Simulation summary

Crystal & Symmetry & System & Method & Remark & Result \\
\hline
amorphous In-Ga-Zn-O (In:Ga:Zn = 2:2:1) & - & Ga atom (bonded to 5 O; 3.86 Å from the defect) at interstitial H (charge +1; as a hydroxyl; nearest metals Ga at 2.5 Å, In at 2.7 Å, Ga at 2.8 Å, Zn at 2.8 Å and In at 2.9 Å) & HSE06 on r2SCAN geometries & such values missed their lab check; a learned potential made the glass & C_Q(⁷¹Ga) -4.2 MHz \\
H-Si(111) surface with each top Si atom singly terminated & - & etch step (*Si)GeCl3 → *SiCl + GeCl2(g) (GeCl2 leaving), 1.15 nm² surface cell & transition-state theory on HSE06-D3(BJ)//r2SCAN+rVV10 & r2SCAN+rVV10 missed its lab check on barriers & log10(k/s⁻¹) for barrier crossing at 25 °C -8.2; log10(k/s⁻¹) for barrier crossing at 250 °C 1.0; log10(k/s⁻¹) for barrier crossing at 600 °C 5.9 \\
CaF2 & Fm-3m & Sb on Ca's site & r²SCAN & a lower state may be missing; this charge state isn't settled & Sb local moment for q = -4 (PAW sphere) 0.35 μB \\
bare NiSi (010) substrate (Pnma axes, b < a, c) & - & C atom (in C10H10Ru; bonded to H and 2 C, and to Si of the surface) of reacted RuCp2 (rearranged), adsorbed at a surface density of 0.89 × 10¹⁴ per cm² & RPBE ΔSCF on r2SCAN+rVV10 geometries & not checked against measurements; the thin slab distorts; the surface is metastable, as it has a lower form; other products may be lower & binding-energy shift ΔE$_{B}$ of the C 1s level from that of C bound to H, 2 C and Ru in gaseous Cp2Ru after addition of the adsorbate-free surface's work function φ -1.01 eV \\